compound & space group & system & functional & remark & result \\
\hline
m-O$_{2}$Zr & - & Co interstitial (Co$_{i}$), chemical potentials referenced to the elemental phases & HSE06 & a lower state may be missing; a hybrid suits this metal reservoir poorly; not checked against measurements & defect formation energy at the valence band maximum (q = -1) 7.99 eV \\
cristobalite-like GeSe2 & I-42d & Si on Se's site, in the growth that favours it most, with chemical potentials relative to the elements of -0.67 eV for Si and -0.42 eV for Se & r2SCAN+rVV10 with HSE06 band edges & not checked against measurements & defect formation energy at the valence band maximum (q = +2) 1.50 eV; defect formation energy at the valence band maximum (q = +1) 2.02 eV; defect formation energy at the valence band maximum (q = 0) 2.58 eV; defect formation energy at the valence band maximum (q = -1) 4.01 eV; defect formation energy at the valence band maximum (q = -2) 5.48 eV; formation energy with the Fermi level at midgap 2.58 eV \\
hafnium oxide (HfO$_{2}$) & No. 29 & P interstitial (P$_{i}$), under the most favourable growth conditions for the dopant, Δμ_P = 0 eV relative to the elemental phase & r2SCAN with HSE06 band edges & a lower state may be missing; an unsure finite-size correction; not checked against measurements & defect formation energy at the valence band maximum (q = +5) -8.81 eV \\
alpha-As2Te3 & C2/m & P on As's site, on the 4i site with 3 Te neighbours at a mean 2.67 Å, in the growth that favours it most, with chemical potentials relative to the elements of 0 eV for P and -0.02 eV for As & r2SCAN+rVV10 with HSE06 band edges & not checked against measurements & defect formation energy at the valence band maximum (q = 0) 0.38 eV; defect formation energy at the valence band maximum (q = -2) 1.95 eV; formation energy with the Fermi level at midgap 0.38 eV \\
α-N$_{4}$Si$_{3}$ & No. 159 & Mg on the Si site (Mg$_{Si}$), substituting at Wyckoff site 6c with 4 N around it at a mean 1.73 Å, best-case growth environment for doping, Mg at -1.8 eV and Si at -1.6 eV versus their elemental reservoirs & r2SCAN with HSE06 band edges & not checked against measurements & defect formation energy at the valence band maximum (q = -2) 8.11 eV; formation energy with the Fermi level at midgap 1.98 eV \\
1T-HfS$_{2}$ & No. 164 & Y on the Hf site (Y$_{Hf}$), growth conditions chosen to minimise the dopant's formation energy, chemical potentials of -5.89 eV (Y) and -5.1 eV (Hf) referenced to the elements & r2SCAN+rVV10 with HSE06 band edges & not checked against measurements & defect formation energy at the valence band maximum (q = +1) 2.18 eV; defect formation energy at the valence band maximum (q = -1) 1.60 eV; formation energy with the Fermi level at midgap 0.67 eV \\
h-BN & No. 194 & Gd on the B site (Gd$_{B}$), growth conditions chosen to minimise the dopant's formation energy, chemical potentials of -2.83 eV (Gd) and -1.77 eV (B) referenced to the elements & r2SCAN+rVV10 with HSE06 band edges + a polaron self-interaction correction & not converged with the cell's size; the guest's 4f shell is frozen; not checked against measurements & defect formation energy at the valence band maximum (q = +1) 3.39 eV \\
3C-CSi & No. 216 & Cu on the Si site (Cu$_{Si}$), growth conditions chosen to minimise the dopant's formation energy, chemical potentials of 0 eV (Cu) and -0.59 eV (Si) referenced to the elements & r2SCAN with HSE06 band edges & not checked against measurements & defect formation energy at the valence band maximum (q = 0) 4.62 eV; defect formation energy at the valence band maximum (q = -1) 6.21 eV; defect formation energy at the valence band maximum (q = -2) 8.41 eV; formation energy with the Fermi level at midgap 4.62 eV \\
cuprite Cu$_{2}$O & - & Na on the Cu site (Na$_{Cu}$), growth conditions chosen to minimise the dopant's formation energy, chemical potentials of -1.89 eV (Na) and 0 eV (Cu) referenced to the elements & r2SCAN with HSE06 band edges & not converged with the cell's size; not checked against measurements & defect formation energy at the valence band maximum (q = 0) 0.59 eV; formation energy with the Fermi level at midgap 0.59 eV \\
zinc-blende AlAs & F-43m & Zn on Al's site, in the growth that favours it most, with chemical potentials relative to the elements of -0.22 eV for Zn and -1.03 eV for Al & r2SCAN with HSE06 band edges & not checked against measurements & defect formation energy at the valence band maximum (q = 0) 0.77 eV; defect formation energy at the valence band maximum (q = -1) 1.13 eV; formation energy with the Fermi level at midgap 0.08 eV \\
diamond cubic Si & - & substitutional Re dopant (Re$_{Si}$), growth conditions chosen to minimise the dopant's formation energy, chemical potentials of -1.16 eV (Re) and 0 eV (Si) referenced to the elements & r2SCAN with HSE06 band edges & not checked against measurements & defect formation energy at the valence band maximum (q = +1) 3.90 eV; defect formation energy at the valence band maximum (q = 0) 4.03 eV; defect formation energy at the valence band maximum (q = -1) 4.51 eV; defect formation energy at the valence band maximum (q = -2) 6.18 eV; formation energy with the Fermi level at midgap 3.94 eV \\
sinoite (N$_{2}$OSi$_{2}$) & - & Al on the Si site (Al$_{Si}$), growth conditions chosen to minimise the dopant's formation energy, chemical potentials of -2.48 eV (Al) and -1.6 eV (Si) referenced to the elements & r2SCAN with HSE06 band edges + a polaron self-interaction correction & not checked against measurements & defect formation energy at the valence band maximum (q = 0) 2.46 eV \\
α-Ga$_{2}$O$_{3}$ & - & La on the Ga site (La$_{Ga}$), growth conditions chosen to minimise the dopant's formation energy, chemical potentials of -4.66 eV (La) and -0.17 eV (Ga) referenced to the elements & r2SCAN with HSE06 band edges + a polaron self-interaction correction & not checked against measurements & defect formation energy at the valence band maximum (q = +1) 1.87 eV \\
monoclinic As$_{2}$Se$_{3}$ & No. 14 & Si on the Se site (Si$_{Se}$), occupying the 4e lattice site, which has 2 arsenic nearest neighbours at 2.43 Å on average, with atoms exchanged with the pure elemental phases & HSE06 & not checked against measurements & defect formation energy at the valence band maximum (q = -2) 4.37 eV \\
ordered Sc$_{0.125}$Al$_{0.875}$N & No. 8 & Na on the Al site (Na$_{Al}$), ordered alloy, 2a site coordinated by 4 N at an average distance of 1.91 Å, under the growth conditions most favorable for this defect, Δμ_Na = 0 eV and Δμ_Al = -2.23 eV relative to the elemental phases & r2SCAN with HSE06 band edges & a lower state may be missing; the host itself is unstable; the chemical potentials are unsure; not converged with the cell's size; not checked against measurements & defect formation energy at the valence band maximum (q = -2) 8.13 eV; formation energy with the Fermi level at midgap 2.78 eV \\
rutile TiO2 & P42/mnm & La on Ti's site, in the growth that favours it most, with chemical potentials relative to the elements of -8.51 eV for La and -7.76 eV for Ti & r2SCAN with HSE06 band edges & not converged with the cell's size; not checked against measurements & defect formation energy at the valence band maximum (q = +1) 3.28 eV; defect formation energy at the valence band maximum (q = -1) 4.85 eV; formation energy with the Fermi level at midgap 3.17 eV \\